* magnesium iodate (space group P2₁), absolute temperature 300 K: r²SCAN a-axis lattice thermal conductivity 2.9 W m⁻¹ K⁻¹, lattice contribution to the b-axis thermal conductivity 1.6 W m⁻¹ K⁻¹, κL,c 2.8 W m⁻¹ K⁻¹
* CaBa₂SeO₆ (space group Fm3̄m), n-type carriers: HSE06 + SOC maximum S²σ/τ at 300 K 4.7 ×10¹⁰ W/(m K² s), maximum S²σ/τ at 600 K 14 ×10¹⁰ W/(m K² s), maximum S²σ/τ at 900 K 25 ×10¹⁰ W/(m K² s)
* WScN₃ (space group R3c): r²SCAN + SOC a-axis Seebeck coefficient αa (undoped, T = 900 K) -604 uV/K, Seebeck coefficient Sc of the undoped material at 900 K -316 uV/K
* MoIn₂SbO₈ (space group Cmmm): r²SCAN+U In root mean square displacement (1D RMSD) at 0 K 0.032 Å, Mo root mean square displacement (1D RMSD) at 0 K 0.031 Å, Sb root mean square displacement (1D RMSD) at 0 K 0.029 Å, O root mean square displacement (1D RMSD) at 0 K 0.054 Å